{"compound": "gaseous Te(tBu)F", "system": "name: (tert-butyl)fluorotellurium", "method": "binary-encounter-Bethe (BEB) theory on Hartree-Fock orbitals with an ωB97M-V threshold", "remark": "not checked against measurements", "maximum total electron-impact ionization cross section [Å²]": 15.8, "electron ionization (EI) cross-section peak energy [eV]": 74}
{"compound": "gaseous PMe2(NHMe)", "system": "name: dimethyl(methylamino)phosphine", "method": "binary-encounter-Bethe (BEB) theory on Hartree-Fock orbitals with an ωB97M-V threshold", "remark": "not checked against measurements", "maximum total electron-impact ionization cross section [Å²]": 14.5, "electron ionization (EI) cross-section peak energy [eV]": 72}